DFT results

According to DFT-PBEsol, TiRhCoGa (F-43m) (remark: not the ground state) has a V/N of 13.0 Å³/atom.

According to DFT-r2SCAN, In2NP (P4/nmm) (2 GPa) has a V/N of 17.6 Å³/atom.

According to DFT-PBEsol, RbLi2BrCl2 (Immm) has a V/N of 23.8 Å³/atom.

According to MS-PBEl, HfNb2Cu (P4/mmm) has a V/N of 17.3 Å³/atom.